Simulation summary

Formula & Theory & Remark & ion-clamped dielectric constant & Static permittivity ε$_s$ \\
\hline
a-Ge$_9$Se$_{75}$S$_{16}$ & r2SCAN+rVV10 & a learned potential made the glass & 6.72 & 8.10 \\
amorphous 72.6SiO$_2$–19B$_2$O$_3$–8.3ZnO (mol%) & r2SCAN+rVV10 & a learned potential made the glass & 2.19 & 4.14 \\
amorphous 47.6Al$_2$O$_3$–38.7SiO$_2$–13.7Li$_2$O (mol%) & r2SCAN+rVV10 & a learned potential made the glass & 2.58 & 6.95 \\
amorphous 24.2Ta$_2$O$_5$–47.2ZrO$_2$–28.6HfO$_2$ (mol%) & r2SCAN+rVV10 & a learned potential made the glass & 4.55 & 22.0 \\
amorphous 29.7Ga$_2$O$_3$–26.6In$_2$O$_3$–43.8ZnO (mol%) & r2SCAN+rVV10 & a learned potential made the glass & 4.01 & 14.0 \\
a-Si$_{0.59}$Ca$_{0.26}$B$_{0.15}$O$_{0.85}$N$_{0.543}$ & r2SCAN+rVV10 & a learned potential made the glass & 3.02 & 8.19 \\
amorphous 62.7Bi$_2$O$_3$–19.1Al$_2$O$_3$–18.2SiO$_2$ (mol%) & r2SCAN+rVV10 & a learned potential made the glass & 4.53 & 21.3 \\
a-Hf$_{0.58}$Y$_{0.33}$Si$_{0.09}$O$_{1.289}$N$_{0.364}$ & r2SCAN+rVV10 & a learned potential made the glass & 4.64 & 21.0 \\
a-In$_6$Ge$_5$Se$_{89}$ & r2SCAN+rVV10 & a learned potential made the glass & 8.09 & 11.6 \\
amorphous As38Se37Te25 & r2SCAN+rVV10 & a learned potential made the glass & 10.6 & 15.5 \\
amorphous In38Al23Si20Sn19 oxide & r2SCAN+rVV10 & a learned potential made the glass & 3.53 & 12.7 \\
a-Si$_{0.78}$Al$_{0.22}$O$_{0.329}$N$_{1.041}$ & r2SCAN+rVV10 & a learned potential made the glass & 3.74 & 8.44 \\